Computed values

Within r2SCAN meta-GGA, Tl₂GaCrO₆ (C2/m, No. 12) is found to have a resistivity × MFP, worst axis of 851 ×10⁻¹⁶ Ω m².
Within r2SCAN meta-GGA, Cr2PdAu6 (C2/m) is found to have a resistivity × MFP, worst axis of 24.1 ×10⁻¹⁶ Ω m².
Within r2SCAN meta-GGA, Ti8FeNi3 (P4/mmm) is found to have a resistivity × MFP, worst axis of 26.2 ×10⁻¹⁶ Ω m².
Within r2SCAN meta-GGA, Sc₃Ru₂Cu (P4/mmm, No. 123) is found to have a resistivity × MFP, worst axis of 12.6 ×10⁻¹⁶ Ω m².
Li5Ni3N3 (P-62m) was studied in r2SCAN meta-GGA, where its resistivity × MFP, worst axis equals 213 ×10⁻¹⁶ Ω m².
Within r2SCAN meta-GGA, Hf2FeIr (P4/mmm) is found to have a resistivity × MFP, worst axis of 15.4 ×10⁻¹⁶ Ω m² and a spin polarization P of the electric current of 76 %.
Within r2SCAN meta-GGA, Y₄AlS₃ (Cmmm, No. 65) is found to have a resistivity × MFP, worst axis of 29.2 ×10⁻¹⁶ Ω m².
Sr2Ag4Zn3In (P-4m2) was studied in r2SCAN meta-GGA, where its resistivity × MFP, worst axis equals 21.2 ×10⁻¹⁶ Ω m².
Within r2SCAN meta-GGA, HfMoAl (Pnma, No. 62) is found to have a resistivity × MFP, worst axis of 28.9 ×10⁻¹⁶ Ω m².
BaCaPdAg (R3m, No. 160) was studied in r2SCAN meta-GGA, where its resistivity × MFP, worst axis equals 25.9 ×10⁻¹⁶ Ω m².
Y₈Bi₃Sb₃ (C2, No. 5) was studied in r2SCAN+rVV10, where its resistivity × MFP, worst axis equals 75.2 ×10⁻¹⁶ Ω m² and its spin polarization P of the electric current equals 40 %.
MoGa (P4/nmm, No. 129) was studied in r2SCAN meta-GGA, where its resistivity × MFP, worst axis equals 25.7 ×10⁻¹⁶ Ω m².
Within r2SCAN meta-GGA, Sc₈OSe₄S₃ (R-3m, No. 166) is found to have a resistivity × MFP, worst axis of 77.7 ×10⁻¹⁶ Ω m².
BaZn₃Al₄ (P4/mmm, No. 123) was studied in r2SCAN meta-GGA, where its resistivity × MFP, worst axis equals 43.4 ×10⁻¹⁶ Ω m².
Within r2SCAN meta-GGA, Y₂FePt₄Si₃ (P-4m2, No. 115) is found to have a resistivity × MFP, worst axis of 346 ×10⁻¹⁶ Ω m².
Within r2SCAN meta-GGA, PuNiIr (Imma, No. 74) is found to have a resistivity × MFP, worst axis of 16.4 ×10⁻¹⁶ Ω m² and a spin polarization P of the electric current of -27 %.
Within r2SCAN+U, Sr₃Fe₂ScO₉ (P-3m1, No. 164) is found to have a resistivity × MFP, worst axis of 41.9 ×10⁻¹⁶ Ω m² and a spin polarization P of the electric current of 99 %.
Within r2SCAN meta-GGA, AcOsAl4Si2 (P4/mmm) is found to have a resistivity × MFP, worst axis of 34.0 ×10⁻¹⁶ Ω m².
Pd₈In₂Ga (Immm, No. 71) was studied in r2SCAN meta-GGA, where its resistivity × MFP, worst axis equals 20.2 ×10⁻¹⁶ Ω m².
V₄Cr₃Pt (P4/mmm, No. 123) was studied in r2SCAN meta-GGA, where its resistivity × MFP, worst axis equals 17.0 ×10⁻¹⁶ Ω m² and its spin polarization P of the electric current equals 36 %.
Within r2SCAN+rVV10, La₂BiS (R-3m, No. 166) is found to have a resistivity × MFP, worst axis of 24.4 ×10⁻¹⁶ Ω m².
Within r2SCAN meta-GGA, YbPdTl (P-62m, No. 189) is found to have a resistivity × MFP, worst axis of 20.3 ×10⁻¹⁶ Ω m².
Sc3ZnN (Cmmm) was studied in r2SCAN meta-GGA, where its resistivity × MFP, worst axis equals 91.5 ×10⁻¹⁶ Ω m².
Within r2SCAN meta-GGA, LaMnIrSi2 (I-4m2) is found to have a resistivity × MFP, worst axis of 34.7 ×10⁻¹⁶ Ω m².